crystal	space group	system	theory	remark	CBM effective mass [mₑ]
calcium palladium oxide (CaPdO3)	P63/mmc	pressurized to 4 GPa	r2SCAN-L	-	0.91
Sn4H6Cl10Si4	P-1	-	HLE17	doubtful	2.60
Rb2Ag2HfO4	C222	-	rMS-RPBEl	-	0.47
strontium magnesium oxide (SrMgO4)	C2	+1.5% equibiaxial strain in (100)	WC	-	1.33
Te2SeSO8	Cm	+0.5% uniaxial strain along [010]	r2SCAN meta-GGA	-	0.55
tin zirconium oxide (SnZrO3)	P4mm	uniaxially strained by -0.5% along [110]	r2SCAN meta-GGA	-	0.33
Rb2Si3Te5	C2/m	-	HSE06 hybrid DFT	doubtful: the gap is so narrow that the bands may be inverted	0.43
C10H6Cl2N2S2	P-1	pressurized to 1 GPa	HSE06+D3	-	0.92
Zn2HgS2Te	I-4m2	pressurized to 3 GPa	LMBJ	-	0.20
C12O12Ru4S4	I-43m	-	TASK	doubtful	5.01
Al4As3Sb	I-42m	-	r2SCAN+rVV10	-	0.23
lead gallium tantalum oxide (Pb4GaTaO8)	Cmmm	lattice parameters set to Ba4GaTaO8 values	r2SCAN meta-GGA	-	0.45
lead beryllium zinc telluride (PbBeZn2Te4)	P3m1	-	r2SCAN meta-GGA	-	0.76
ZrSnSe2S2	P-4	+0.8% biaxial strain in the (110) plane	r2SCAN meta-GGA	-	0.64
CsBrCl2	P63/mmc	+1% equibiaxial strain in (0001)	DFT (PBEsol)	-	1.63
delafossite CuGaO2	-	-	GLLB-SC	-	0.44
lead cadmium sulfide (PbCd6S7)	R3m	-	DFT (PBEsol)	-	0.20
GaS	R-3m	at 2 GPa	r2SCAN+D3(BJ)	-	0.47
sodium tantalum oxide (NaTaO3)	Pnma	pressurized to 3 GPa	DFT (PBEsol)	-	1.39
C20H10N2	P-1	at 4 GPa	DFT-LDA	-	2.00
C4H8N2O2Se	P-1	+0.5% equibiaxial strain in (010)	HSE06+D3	doubtful	3.20
Mg3TeSe2	Immm	-1% biaxial strain in the (010) plane	DFT (PBEsol)	-	0.26
C5H12O4	I-4	pressurized to 6 GPa	r2SCAN+D3(BJ)	-	0.80
Be2Zn3S3Te2	R3m	[0001], [1-100] shear strain component = +5.4%	HSE06 hybrid DFT	-	0.23
C2H4N2S2	P21/c	-	r2SCAN+D4	-	1.19
BeZn3SSe3	Cm	-	DFT (PBEsol)	-	0.15
ytterbium tantalum oxide (YbTaO4)	I41/amd	-	DFT (PBEsol)	-	0.55
MgCd3Zn2Se6	Cm	-1% biaxial strain in the (001) plane	AK13	-	0.23
C8O4Te2	Pnnm	-	DFT (PBEsol)	-	1.51
Cd6S2Se3Te	Pm	uniaxially strained by -1.6% along [001]	GLLB-SC	-	0.11
SrMg2Sb2O8	P-3	-	r2SCAN meta-GGA	-	0.48
Ga2Al4P3Sb3	P-4m2	-2.4% equibiaxial strain in (001)	HSE12s	-	0.27